GaBP2 [P-4m2] | GGA-PBE (remark: doubtful) | static k value 12
B1 magnesium selenide | GGA-PBE | static k value 20
monoclinic Ga2Al2GeO8 [C2/m, #12], in the unit cell of Ga2Al2SiO8 | GGA-PBEsol | static k value 9
zinc telluride (ZnTe), pressure: 1 GPa | GGA-PBE (remark: doubtful) | static k value 12 [measured: ZnTe (zincblende, F-43m) at ambient pressure: static permittivity = 10.1 (single crystal)]